Computed values

Sb2SSeTe (space group P21/m, monoclinic), (0 1 0) face, 6.1 Å film | DFT-PBE (remark: doubtful: the cell's symmetry or starting geometry may have kept it from a lower structure) | CBM depth below vacuum 4.54 eV
Al2Si2O7 (space group C2/c, monoclinic), (0 0 1) face, 8.8 Å film | DFT-PBE | CBM depth below vacuum 1.93 eV
ordered Sn0.5Ge0.5Se (space group Pmc21, orthorhombic), sheet, 3 layers | DFT (LDA) (remark: doubtful) | CBM depth below vacuum 4.58 eV
Rb2PdC2 (space group P-3m1, trigonal), (11-20) face, 5.3 Å film | DFT-r2SCAN | CBM depth below vacuum 0.42 eV